crystal & system & theory & remark & change from the bulk in the spacing between cation layers 7 and 8 (counted from the face with the higher vacuum level) [%] \\
\hline
t-ZrO$_2$ (100) slab in vacuum (P42/nmc, 8 cation layers) & indexed on a 3.6 × 3.6 × 5.2 Å cell, with 3 × (O added as a peroxide) on each face per 37 Å² cell & r²SCAN+rVV10 & not checked against measurements; it may have no barrier to the lower form; only metastable & -3.3 \\